[PBE0-D3(BJ)//ωB97X-D3(BJ)] gas-phase oxidative addition Mo(CH2CHCH2)Cp(CO) + Si2H6 → Mo(CH2CHCH2)(SiH3)2Cp(CO) (remark: the same calculation in ωB97M-V missed its lab check on activation energies; part of the path wasn't followed, so the barrier may be higher): transition-state enthalpy at 298 K (relative to the separated reactants, singlet path, step 2 of 2) = -132.6 kJ/mol
[PW6B95-D3(BJ)//ωB97X-D3(BJ)] gas-phase ligand exchange Ti(N(CH3)2)3Cp + BH3 → TiH(N(CH3)2)2Cp + BH2N(CH3)2 (remark: not checked against measurements): transition-state enthalpy at 298 K (relative to the separated reactants, singlet path, step 2 of 2) = -105.2 kJ/mol